Calculated properties

- HfVH4 (space group P4/mmm): r2SCAN formation energy -0.41 eV/atom
- AlSbO4·H2O (space group No. 2): r2SCAN formation energy -1.73 eV/atom
- In2GaS (space group No. 166): r2SCAN+rVV10 formation energy -0.27 eV/atom
- K2ZrO3 (space group No. 62): r2SCAN formation energy -2.70 eV/atom
- Ti4Fe3Rh (space group No. 123): r2SCAN formation energy -0.39 eV/atom
- Cd4Se3S (space group Pmn21): r2SCAN formation energy -0.77 eV/atom
- cubic Li3Bi (space group Fm-3m): HSEsol formation energy -0.65 eV/atom; vs expt.: formation enthalpy -232.3 kJ/mol
- EuAl (space group Pmmn): r2SCAN formation energy -0.36 eV/atom